Calculated properties

BaCl<sub>6</sub>Si (space group Fm-3m, no. 225) / HSEsol+SOC / calculated bandgap energy 4.3 eV
chromium(III) oxychloride (CrOCl), isolated sheet, in-plane uniaxial ε = +1%, ⊥ shortest lattice translation, other dimensions kept constant / LAK / net spin moment 1.0 μB/atom